First-principles data

| Compound | Space group | Theory | Energy of mixing ΔE_mix (reference states: InAl5PAs5 and InGa5PAs5, both in space group Cm) [meV/atom] |
|---|---|---|---|
| monoclinic InAl2Ga3PAs5 | Cm | WC | 1.400 |